DFT results

We ran r²SCAN on Sr5Nb4O15 [P-3c1] and found that its rms displacement along one axis at 0 K (Sr) is 0.042 Å, its rms displacement along one axis at 0 K (Nb) is 0.032 Å and its rms displacement along one axis at 0 K (O) is 0.060 Å.
We ran r2SCAN+rVV10 on Ba2SnSe3F2 [Pnma] and found that its nearest neighbours (Sn–Se) is 2.49 Å and its nearest neighbours (Ba–F) is 2.67 Å.